According to DFT-PBE, the dimerized H3CO–Si(O)–S–Si–H surface has a strain and steric energy of 0.80 eV per dimer and an ionization potential (IP) of 4.27 eV. According to DFT-PBE, the oxygen-bridged dimer Cl-Si(O)(O)-O-Si-CH3 strained by +1% has a strain and steric energy of 0.79 eV per dimer. At the DFT-PBE level, the oxygen-bridged dimer HO–Si(NH)–O–Si–H on a surface strained by +1.5% shows a strain and steric energy of 0.62 eV per dimer. At the DFT-PBE level, a surface terminated by H2N–Si(O)–Si–H dimers shows a strain and steric energy of 0.80 eV per dimer and an ionization potential (IP) of 4.04 eV.